| formula | system | functional | remark | Fermi-referenced W 4f7/2 XPS binding energy calibrated to a single measured peak [eV] | tungsten 4f7/2 core-electron binding energy shift (ΔCEBE) from the same level in the substrate [eV] |
|---|---|---|---|---|---|
| clean W(110) | surface W atom (bonded to 10 W, and to C of the adsorbate; level with the adsorbate-free surface's top heavy atom; one of 2 alike) beside reacted InMe3 (split into CH3In (on W) and 2 × CH3 (on W)), coverage = 0.88/nm2 | RPBE ΔSCF on r²SCAN+rVV10 geometries | its lab check passed, but had no case like this; other products may be lower | 31.20 | -0.20 |